Calculated properties

ωB97M-V//r2SCAN+rVV10 run on amorphous SiO₂ surface with an OH density of 4.1 nm⁻², (ethylcyclopentadienyl)(pyrrolyl)ruthenium adsorbed on a full inhibitor layer of bis(dimethylamino)dimethylsilane (bound by SiMe2(NMe2)2 + H* → SiC4H12N* + C2H7N; 2.1 per nm²), slab cell with a surface area of 1.45 nm² (remark: not checked against measurements; one patch of a glass that a learned potential made; the slab has a lower form) finished: molecular adsorption energy (negative if bound) = -0.82 eV
HSE06-D3(BJ)//r2SCAN+rVV10 run on amorphous Si₃N₄, surface groups: 4.3 NH₂/nm² + 4.3 NH/nm², MoCl5 adsorbed on a full inhibitor layer of methanesulfonic acid (bound by MeSO3H + NH2* → CH3SO3* + NH3; 3.4 per nm²), slab cell with a surface area of 1.16 nm² (remark: not checked against measurements; one patch of a glass that a learned potential made; the slab has a lower form) finished: molecular adsorption energy (negative if bound) = -0.89 eV
optB88-vdW//r2SCAN+rVV10 run on clean W(110) surface, HfCl4 adsorbed on a full inhibitor layer of butylphosphonic acid (bound by BuPO3H2 → PC4H10O3* + ½ H2; 5.4 per nm²), less one molecule per cell,, slab cell with a surface area of 1.48 nm² (remark: not checked against measurements; the adsorbed precursor has a lower state, perhaps behind a barrier; the reference layer relaxed to a lower form) finished: molecular adsorption energy (negative if bound) = -0.65 eV
rev-vdW-DF2//r2SCAN+rVV10 run on bare Ru(0001), tricarbonyl(trimethylenemethane)ruthenium adsorbed on a full inhibitor layer of HCOOH (bound by HCOOH → CHO2* + ½ H2; 7.6 per nm²), less one molecule per cell,, 1.57 nm² cell (remark: not checked against measurements; the inhibitors move aside, over an unknown barrier) finished: molecular adsorption energy (negative if bound) = -0.54 eV
optB88-vdW//r2SCAN+rVV10 run on bare TiN(100), MoCl5 adsorbed on a full inhibitor layer of 1,3-dimethylimidazol-2-ylidene (bound by IMe → C5H7N2* + ½ H2; 3.4 per nm²), 1.78 nm² cell (remark: not checked against measurements) finished: molecular adsorption energy (negative if bound) = -4.16 eV
optB88-vdW//r2SCAN+rVV10 run on amorphous Al2O3 with 7.2 OH per nm², trimethylaluminium adsorbed on a full inhibitor layer of bis(dimethylamino)dimethylsilane (bound by SiMe2(NMe2)2 + H* → SiC4H12N* + C2H7N; 1.8 per nm²), 1.11 nm² cell (remark: not checked against measurements; one patch of a glass that a learned potential made; the slab has a lower form) finished: molecular adsorption energy (negative if bound) = -1.70 eV
optB88-vdW//r2SCAN+rVV10 run on amorphous HfO2 with 6.7 OH per nm², HfCl4 adsorbed on a full inhibitor layer of butanethiol (bound by BuSH + OH* → C4H9S* + H2O; 3.3 per nm²), 1.19 nm² cell (remark: not checked against measurements; includes a rearrangement of the surface; one patch of a glass that a learned potential made) finished: molecular adsorption energy (negative if bound) = -1.50 eV